Simulation summary

r²SCAN gives In8 O8 Pb1 (Fm-3m) a ρ of 6.80 g/cc, a formation energy ΔE_cp relative to the most competing phases of 209 meV/atom, a cohesion energy of 3.86 eV/atom and an electronic DOS g(E_F) of 0.42 per eV per atom. r²SCAN predicts that Bi4 Nb13 O13 Ta6 (P4mm) has a ρ of 9.98 g/cc, a cohesion energy of 6.45 eV/atom and an electronic DOS g(E_F) of 0.38 per eV per atom. r²SCAN gives ordered MgHf0.5Zr1.5N3 (P3m1) a ρ of 6.90 g/cc, a formation energy ΔE_cp relative to the most competing phases of 180 meV/atom, a cohesion energy of 6.22 eV/atom and an electronic DOS g(E_F) of 0.29 per eV per atom. r²SCAN+U predicts that Ca1 O8 Sn1 W2 (C2) has a ρ of 6.60 g/cc and a formation energy ΔE_cp relative to the most competing phases of 52 meV/atom.